crystal & space group & system & method & remark & result \\
\hline
GeNb$_8$ & Fmmm, no. 69 & - & r2SCAN+rVV10 & - & electronic DOS in a window of about ±0.2 eV centered on the Fermi energy 0.885 states/eV per atom \\
La$_2$Pd$_2$Pt & Immm, no. 71 & (100)-oriented surface, 12.4 Å film & rev-vdW-DF2 & doubtful & electronic DOS in a window of about ±0.2 eV centered on the Fermi energy 0.552 states/eV per atom \\
Zr2TaSe5Te & Cm & - & rev-vdW-DF2 & - & electronic DOS in a window of about ±0.2 eV centered on the Fermi energy 0.394 states/eV per atom \\
Au$_2$Pt$_3$ & - & (0001)-oriented slab, about 12 Å thick ({111} on the underlying cubic axes) & DFT-PBEsol & - & electronic DOS in a window of about ±0.2 eV centered on the Fermi energy 1.119 states/eV per atom \\
Se$_3$Te$_5$Zr$_4$ & Pm, no. 6 & 2D form, 2 layers & r2SCAN+D3(BJ) & - & electronic DOS in a window of about ±0.2 eV centered on the Fermi energy 0.127 states/eV per atom \\
CuV$_3$ & Cmmm, no. 65 & (100)-oriented surface, 9.2 Å film & DFT-PBEsol & - & electronic DOS in a window of about ±0.2 eV centered on the Fermi energy 1.127 states/eV per atom \\
RuCuZn2 & R-3m & (11-20) surface, 13.4 Å film & DFT (r2SCAN) & - & electronic DOS in a window of about ±0.2 eV centered on the Fermi energy 0.542 states/eV per atom \\
HfMg$_2$Zn$_3$ & - & (101)-oriented slab, about 12 Å thick ({310} on the underlying cubic axes), with In for the outermost Mg & DFT (r2SCAN) & - & electronic DOS in a window of about ±0.2 eV centered on the Fermi energy 0.506 states/eV per atom \\
Ni$_2$PtRu & P4/mmm, no. 123 & (110)-oriented surface, 9.3 Å film & WC & - & electronic DOS in a window of about ±0.2 eV centered on the Fermi energy 1.310 states/eV per atom \\
PtTe$_4$Y$_5$ & I4/mmm, no. 139 & - & r2SCAN+D3(BJ) & doubtful & electronic DOS in a window of about ±0.2 eV centered on the Fermi energy 0.572 states/eV per atom \\
Co2NiAl & I-4m2 & (100) surface, 5.4 Å film & mBEEF & - & electronic DOS in a window of about ±0.2 eV centered on the Fermi energy 0.550 states/eV per atom; spin polarisation near the Fermi level -18.45 %; largest on-site spin moment 1.810 μ_B \\
MnCu2Zn6 & C2/m & (010) surface, 7.6 Å film & DFT-PBEsol & not the ground state; doubtful & electronic DOS in a window of about ±0.2 eV centered on the Fermi energy 0.456 states/eV per atom; spin polarisation near the Fermi level -37.66 % \\
BaPtZn & P$\bar{6}$m2, no. 187 & (11$\bar{2}$0)-oriented surface, 13.2 Å film & DFT (r2SCAN) & doubtful & electronic DOS in a window of about ±0.2 eV centered on the Fermi energy 0.355 states/eV per atom \\
Cr$_2$MnV & I4/mmm, no. 139 & (100)-oriented surface, 6.0 Å film & DFT-PBEsol & doubtful & electronic DOS in a window of about ±0.2 eV centered on the Fermi energy 1.150 states/eV per atom; spin polarisation near the Fermi level -9.45 %; largest on-site spin moment 1.485 μ_B \\
RhZn2Al6 & P-62m & - & DFT-PBEsol & - & electronic DOS in a window of about ±0.2 eV centered on the Fermi energy 0.334 states/eV per atom \\
Cu$_5$Ni$_6$Ta & P2/m, no. 10 & (001)-oriented surface, 18.4 Å film & HSEsol & - & electronic DOS in a window of about ±0.2 eV centered on the Fermi energy 0.309 states/eV per atom \\
RhCu2 & P-3m1 & - & BLYP & - & electronic DOS in a window of about ±0.2 eV centered on the Fermi energy 0.806 states/eV per atom; mean Fermi speed 3.951 10⁵ m/s \\
MgIn3Sn2 & - & (010) film, about 14 Å thick (on the ordered crystal's own axes), with Ge for the outermost Sn & hybrid DFT (HSE06) & doubtful & electronic DOS in a window of about ±0.2 eV centered on the Fermi energy 0.393 states/eV per atom \\
Sc5PSe4 & I4/m & - & DFT (r2SCAN) & - & electronic DOS in a window of about ±0.2 eV centered on the Fermi energy 0.464 states/eV per atom \\
MgNi5 & - & (010) film, about 11 Å thick, with Au for the outermost Ni & DFT (LDA) & - & electronic DOS in a window of about ±0.2 eV centered on the Fermi energy 1.007 states/eV per atom; spin polarisation near the Fermi level -47.92 %; largest on-site spin moment 0.418 μ_B \\
BiSn$_2$Sr$_2$ & Cmmm, no. 65 & (110)-oriented surface, 13.1 Å film & v2-sregTM & - & electronic DOS in a window of about ±0.2 eV centered on the Fermi energy 0.419 states/eV per atom \\
Au2Cu & Pnma & (100) surface, 8.3 Å film & DFT-PBEsol & - & electronic DOS in a window of about ±0.2 eV centered on the Fermi energy 0.344 states/eV per atom \\
Ag$_5$Au & P4/mmm, no. 123 & - & TM & - & electronic DOS in a window of about ±0.2 eV centered on the Fermi energy 0.258 states/eV per atom \\
BaMg & - & (101)-oriented slab, about 12 Å thick & vdW-DF-cx & - & electronic DOS in a window of about ±0.2 eV centered on the Fermi energy 1.071 states/eV per atom \\
Pd$_2$Pt$_3$ & I4/mmm, no. 139 & - & DFT (r2SCAN) & - & electronic DOS in a window of about ±0.2 eV centered on the Fermi energy 1.796 states/eV per atom \\
Se$_4$TeV & C2/m, no. 12 & - & DFT (LDA) & - & electronic DOS in a window of about ±0.2 eV centered on the Fermi energy 0.534 states/eV per atom; spin polarisation near the Fermi level 83.48 %; largest on-site spin moment 1.199 μ_B \\
Co$_3$Ni$_3$Pd$_2$ & R3m, no. 160 & (11$\bar{2}$0)-oriented surface, 5.1 Å film & r2SCAN+rVV10 & - & electronic DOS in a window of about ±0.2 eV centered on the Fermi energy 0.762 states/eV per atom; spin polarisation near the Fermi level -61.61 %; largest on-site spin moment 2.140 μ_B \\
Sb$_3$Se$_4$ & R$\bar{3}$m, no. 166 & 2D form, 2 layers & optB86b-vdW & - & electronic DOS in a window of about ±0.2 eV centered on the Fermi energy 0.383 states/eV per atom \\
Al$_3$IrLa & I4mm, no. 107 & (100)-oriented surface, 10.7 Å film & hybrid DFT (HSE06) & - & electronic DOS in a window of about ±0.2 eV centered on the Fermi energy 0.554 states/eV per atom \\
HfNiRhSn & F$\bar{4}$3m, no. 216 & (110)-oriented surface, 9.0 Å film & DFT (r2SCAN) & - & electronic DOS in a window of about ±0.2 eV centered on the Fermi energy 0.657 states/eV per atom \\
PScTi & P4/nmm, no. 129 & (001)-oriented surface, 14.1 Å film & DFT-PBEsol & - & electronic DOS in a window of about ±0.2 eV centered on the Fermi energy 0.799 states/eV per atom \\
Ru$_3$ScSn$_2$ & P$\bar{3}$m1, no. 164 & (10$\bar{1}$0)-oriented surface, 3.9 Å film & DFT-PBEsol & - & electronic DOS in a window of about ±0.2 eV centered on the Fermi energy 1.084 states/eV per atom \\